Simulation summary

1. ZrAg2In4 (P4/mmm, No. 123): DFT (PBEsol) DOS near EF (about ±0.2 eV) 0.317 states/eV per atom, Hill-averaged shear modulus GH 39.40 GPa, Young's modulus E in the Hill approximation 102.2 GPa, elastic stiffness coefficient c11 140.3 GPa, elastic stiffness coefficient c12 39.23 GPa, elastic stiffness coefficient c13 65.41 GPa
2. La2InCu (Fm-3m, No. 225): hybrid DFT (HSE06) DOS near EF (about ±0.2 eV) 0.712 states/eV per atom, average vF 2.735 10⁵ m/s, Hill-averaged shear modulus GH 19.50 GPa, Young's modulus E in the Hill approximation 51.59 GPa, elastic stiffness coefficient c11 68.49 GPa, elastic stiffness coefficient c12 38.64 GPa
3. TaAgCu2 (I4/mmm, No. 139), in the TaRuCu2 lattice: hybrid DFT (HSE06) DOS near EF (about ±0.2 eV) 0.534 states/eV per atom, average vF 4.444 10⁵ m/s
4. Co2NbSi2 (I4/mmm, No. 139): DFT-LDA DOS near EF (about ±0.2 eV) 0.485 states/eV per atom
5. Al4NAs3 (Amm2, No. 38): hybrid DFT (HSE06) (remark: doubtful: the average over energy may be far from the value at the Fermi level itself, and can even change the other way) DOS near EF (about ±0.2 eV) 0.036 states/eV per atom
6. ScCuRhSi2 (I-4m2, No. 119): AM05 DOS near EF (about ±0.2 eV) 0.635 states/eV per atom
7. TiVMoRu (F-43m, No. 216), in the TiVMoCo lattice: optB88-vdW DOS near EF (about ±0.2 eV) 0.738 states/eV per atom, average vF 4.240 10⁵ m/s
8. W4Ag (I4/m): r2SCAN+SOC (remark: doubtful: the average over energy may be far from the value at the Fermi level itself, and can even change the other way) DOS near EF (about ±0.2 eV) 0.683 states/eV per atom
9. Mo2Rh3Ni (P-6m2, No. 187): DFT (PBEsol) DOS near EF (about ±0.2 eV) 1.048 states/eV per atom, spin polarization P close to the Fermi level -15.46 %, Hill-averaged shear modulus GH 112.5 GPa, Young's modulus E in the Hill approximation 296.0 GPa, elastic stiffness coefficient c11 416.0 GPa, elastic stiffness coefficient c12 216.5 GPa
10. Nd2Ni2GeSi (P-6m2): hybrid DFT (HSE06) DOS near EF (about ±0.2 eV) 0.516 states/eV per atom, spin polarization P close to the Fermi level -53.00 %, maximum spin magnetic moment on a single atom 3.068 Bohr magnetons
11. InGa2Se2 (R3m, No. 160): hybrid DFT (HSE06) DOS near EF (about ±0.2 eV) 0.192 states/eV per atom
12. CuSiS3 (C2/m): PBEsol+SOC DOS near EF (about ±0.2 eV) 0.557 states/eV per atom, maximum spin magnetic moment on a single atom 0.141 Bohr magnetons, largest orbital moment magnitude on any atom 0.006 Bohr magnetons
13. PbGe5Si2 (P3m1): DFT (r2SCAN) DOS near EF (about ±0.2 eV) 0.113 states/eV per atom
14. L10 CoPd: OFR2 DOS near EF (about ±0.2 eV) 0.943 states/eV per atom, average vF 3.756 10⁵ m/s, spin polarization P close to the Fermi level -69.26 %, maximum spin magnetic moment on a single atom 1.946 Bohr magnetons; vs measured: CoPd (phase not stated): ordered moment 2 μB (for Co, neutron diffraction)
15. VPd7 (Fm-3m, No. 225): HISS DOS near EF (about ±0.2 eV) 0.455 states/eV per atom, spin polarization P close to the Fermi level 64.92 %, maximum spin magnetic moment on a single atom 2.603 Bohr magnetons
16. PdAg5 (Cmmm, No. 65), biaxially strained by +2.4% in the (100) plane, cell otherwise fixed: MS-B86bl DOS near EF (about ±0.2 eV) 0.276 states/eV per atom
17. Ti2Nb3N5 (P-6m2, No. 187): DFT-LDA DOS near EF (about ±0.2 eV) 0.514 states/eV per atom, maximum spin magnetic moment on a single atom 0.000 Bohr magnetons
18. Mg6Ir2Au (P-3m1, No. 164): hybrid DFT (HSE06) DOS near EF (about ±0.2 eV) 0.345 states/eV per atom
19. PtCu2 (P-62m): DFT (PBEsol) DOS near EF (about ±0.2 eV) 0.465 states/eV per atom
20. CoB (P63/mmc, No. 194): DFT (PBEsol) DOS near EF (about ±0.2 eV) 0.198 states/eV per atom, average vF 5.224 10⁵ m/s
21. L12 TiCo3, biaxially strained by +1.5% in the (001) plane, cell otherwise fixed: SOGGA DOS near EF (about ±0.2 eV) 1.206 states/eV per atom, average vF 2.334 10⁵ m/s, spin polarization P close to the Fermi level -62.75 %, maximum spin magnetic moment on a single atom 1.075 Bohr magnetons, strain energy 5.458 meV per atom, direction-averaged in-plane stress σip (positive for tension) 6.191 GPa
22. TiZrGe (Pmm2, No. 25): TASK DOS near EF (about ±0.2 eV) 0.720 states/eV per atom
23. ZnSc2O (R3m): DFT (r2SCAN) DOS near EF (about ±0.2 eV) 0.736 states/eV per atom, average vF 2.548 10⁵ m/s, intraband plasma frequency ωp (isotropic average) 3.355 eV, bare in-plane plasma frequency ωp,ab 3.813 eV, Drude plasma energy ħω_p along the c axis 2.166 eV, direction-averaged ρλ 14.56 10⁻¹⁶ Ω m²
24. PrCoSi (P4/nmm, No. 129): hybrid DFT (HSE06) DOS near EF (about ±0.2 eV) 0.310 states/eV per atom, spin polarization P close to the Fermi level 21.34 %, maximum spin magnetic moment on a single atom 1.910 Bohr magnetons
25. CuZn2WAs4 (I-42m): vdW-DF2 DOS near EF (about ±0.2 eV) 0.576 states/eV per atom
26. Pt4Cd (R-3m, No. 166): DFT-LDA DOS near EF (about ±0.2 eV) 1.196 states/eV per atom
27. WMo2C3 (Amm2): DFT-LDA DOS near EF (about ±0.2 eV) 0.194 states/eV per atom
28. MgCuPdZn (F-43m): WC DOS near EF (about ±0.2 eV) 0.324 states/eV per atom, average vF 10.60 10⁵ m/s
29. TiPdTe4 (P-3m1, No. 164), in the PtPdTe4 lattice: rSCAN (remark: doubtful: the average over energy may be far from the value at the Fermi level itself, and can even change the other way) DOS near EF (about ±0.2 eV) 0.501 states/eV per atom
30. Hf3RuCN3 (Pm-3m, No. 221), in the Hf3ZrCN3 lattice: DFT (r2SCAN) DOS near EF (about ±0.2 eV) 0.242 states/eV per atom, maximum spin magnetic moment on a single atom 0.000 Bohr magnetons
31. Ba2Zn4AlGaCd2 (Amm2): DFT (r2SCAN) DOS near EF (about ±0.2 eV) 0.444 states/eV per atom
32. VP (P-6m2, No. 187): DFT-LDA DOS near EF (about ±0.2 eV) 0.340 states/eV per atom, average vF 2.780 10⁵ m/s